Simulation summary

1. AuBiSr(110) surface [F$\bar{4}$3m, No. 216], thickness t = 12.5 Å: HSEsol (remark: doubtful: this k-mesh is coarse for a metal) ionization potential 3.77 eV
2. hexagonal Gd2O2S [P-3m1], (10-11) surface, 5.9 Å film: hybrid DFT (HSE06) ionization potential 2.37 eV
3. ordered Cd$_{0.5}$Hg$_{0.5}$Te(11$\bar{2}$0) surface [P3m1, No. 156], thickness t = 9.2 Å: DFT (r2SCAN) ionization potential 5.45 eV
4. ordered Cd$_{0.5}$Zn$_{0.5}$S(110) surface [Pna2$_1$, No. 33], thickness t = 10.3 Å: HISS ionization potential 6.87 eV
5. F$_6$InTiTl(010) surface [Cm, No. 8], thickness t = 12.1 Å: DFT (r2SCAN) ionization potential 6.65 eV
6. F$_{12}$MnTa$_2$ [P$\bar{1}$, No. 2], nanosheet, 2 layers thick: rVV10 ionization potential 7.11 eV
7. CsSnS3, (110) film, about 7 Å thick: HISS ionization potential 6.15 eV
8. AgCoF$_4$(010) surface [Cmmm, No. 65], thickness t = 3.6 Å: PBEsol+U (remark: not the ground state) ionization potential 7.08 eV